Calculated properties

α-cristobalite SiO$_2$(101) with a single-silanol density of 4.9 nm⁻², band of the antisymmetric Si-O stretch of O bonded to two Si (one mode per cell) at the reacting site after the step O-SiMe3* + SiCl4 → O-SiCl3* + SiMe3Cl (earlier: SiMe3(NMe2) binds at O-H and loses NMe2 as HNMe2), in-plane cell area of 1.6 nm² / r2SCAN+rVV10 (remark: the product may have lower forms) / mean bond distance of the stretching bonds 1.612 Å / k$_∥$ (Cartesian, interatomic, along the bond) 27.6 eV/Å²
(0001)-oriented β-Si$_3$N$_4$ with 6.0 NH$_2$ and 6.0 NH surface species per nm², band of the symmetric N-H stretch of weakly hydrogen-bonded NH2 bonded to Hf and Si (one mode per cell) at the reacting site before the step N-HfCl3* + N2H4 → N-HfCl2(NHNH2)* + HCl (earlier: HfCl4 binds at N-H and loses Cl as HCl), in-plane cell area of 1.5 nm² / DFT-PBEsol / mean bond distance of the stretching bonds 1.027 Å
Si(111) with each topmost Si atom capped by a single OH group, band of the O-H stretch of hydrogen-bonded OH bonded to Si (one mode per cell) at the reacting site after the step O-H* + HfCl4 → O-HfCl3* + HCl, in-plane cell area of 1.2 nm² / rev-vdW-DF2 (remark: an idealized termination; the product may have lower forms) / mean bond distance of the stretching bonds 0.986 Å
amorphous InGaZnO$_4$ with 6.9 OH/nm², band of the O-H stretch of hydrogen-bonded OH bonded to Hf and In (one mode per cell) at the reacting site before the step O-H* + O-HfCl3* → (O)2HfCl2* + HCl (earlier: HfCl4 binds at O-H and loses Cl as HCl), in-plane cell area of 1.2 nm² / rev-vdW-DF2 (remark: one small patch, and a learned potential made the glass) / mean bond distance of the stretching bonds 1.013 Å